Computed values

monoclinic Sb5Se5S2 (100) surface [C2/m], 6.6 Å thick; HSEsol; electron work function 5.06 eV
Hf2NiC [Cmcm], (110) surface, 9.8 Å film; DFT (r2SCAN); electron work function 3.32 eV
rhombohedral Mn3Ga4 (0001) surface [R-3m], 6.5 Å thick; DFT (r2SCAN) (remark: doubtful); electron work function 4.79 eV
monoclinic Ti2Mo3 (100) surface [C2/m], 12.7 Å thick; DFT (PBEsol); electron work function 3.51 eV
Hf3ZrS4Te4 [Pm], sheet, 1 layer; rev-vdW-DF2; electron work function 5.11 eV
monoclinic LaNb2O6 (110) surface [C2/m], 3.7 Å thick; DFT (PBEsol); electron work function 3.47 eV
B19 TiPd (100) surface, 6.8 Å thick; HSE12s; electron work function 4.00 eV
orthorhombic Rh4Pd (001) surface [Immm], 13.5 Å thick; DFT (PBEsol); electron work function 4.89 eV
trigonal Ni2Au3CuSn6 (11-20) surface [P-31m], 3.6 Å thick; vdW-DF-cx; electron work function 4.60 eV
tetragonal MnCo2Al3 (110) surface [P4/mmm], 4.0 Å thick; HSE12s (remark: doubtful); electron work function 4.30 eV
LaCu2P2, (10-11)-cut slab, film thickness ~12 Å, plane indexed on the ordered lattice, Zr replacing the outermost La atoms; DFT (r2SCAN); electron work function 4.94 eV
BaMgAu2, (11-20)-cut slab, film thickness ~14 Å, plane indexed on the ordered lattice, Pd replacing the outermost Au atoms; DFT (PBEsol); electron work function 3.14 eV
IrCo [R-3m], (10-11) surface, 6.8 Å film; DFT (r2SCAN) (remark: doubtful: this method may have relaxed the cell to another structure than the given one); electron work function 4.96 eV
hexagonal Ca3AuSn3Ge2 (10-10) surface [P-62m], 19.6 Å thick; hybrid DFT (HSE06); electron work function 3.06 eV
AuAg4 [I4/m], (110) surface, 4.5 Å film; rMGGAC; electron work function 3.94 eV
hexagonal ZrNiGe (10-10) surface [P63mc], 10.6 Å thick; DFT (PBEsol); electron work function 4.83 eV
hexagonal Ca2Zn3Al (10-10) surface [P63/mmc], 14.5 Å thick; DFT (LDA); electron work function 1.90 eV
TaRu3 [R-3m], (0001) surface, 21.9 Å film; DFT (PBEsol); electron work function 4.70 eV
orthorhombic TaVGe (010) surface [Pnma], 6.8 Å thick; hybrid DFT (HSE06); electron work function 4.22 eV
C54 titanium digermanide (001) surface [Fddd], 10.9 Å thick; optB88-vdW; electron work function 4.37 eV
tetragonal Au3InSb2 (110) surface [I4/mmm], 8.4 Å thick; DFT (r2SCAN); electron work function 4.40 eV
monoclinic Sr3NiAu (110) surface [C2/m], 12.0 Å thick; DFT (PBEsol); electron work function 2.63 eV
hexagonal Mn2ZnC (10-10) surface [P63/mmc], 4.9 Å thick; DFT (r2SCAN); electron work function 4.21 eV
hexagonal Sc2SnN (10-10) surface [P63/mmc], 14.1 Å thick; r2SCAN+SOC; electron work function 3.35 eV
NbMo2Se4Te2, Cr_Mo (next to 6 Se) in a sheet, on 1 of 6 sublattice sites; hybrid DFT (HSE06) (remark: doubtful: the cells may differ in a second way, such as a distortion that only some of them made, so their differences needn't come from the stated change); electron work function 5.41 eV
tetragonal CoPtNi2Al2 (110) surface [P4mm], 8.0 Å thick; SOGGA; electron work function 4.87 eV
rhombohedral Ba2PtAl2 (11-20) surface [R-3m], 6.4 Å thick; DFT (PBEsol); electron work function 2.62 eV
orthorhombic ScZr2Co (100) surface [Pnma], 6.2 Å thick; hybrid DFT (HSE06); electron work function 3.45 eV
trigonal Nb5Mo4 (0001) surface [P-3m1], 8.3 Å thick; DFT (r2SCAN); electron work function 3.77 eV
monoclinic La6NSe3S2 (010) surface [C2/m], 12.3 Å thick; DFT (PBEsol); electron work function 2.71 eV
CeCu2Si2 [I4/mmm], (100) surface, 4.0 Å film; DFT (PBEsol); electron work function 3.91 eV
tetragonal Nb3Ru4Cu (100) surface [I4/mmm], 8.8 Å thick; HISS; electron work function 4.67 eV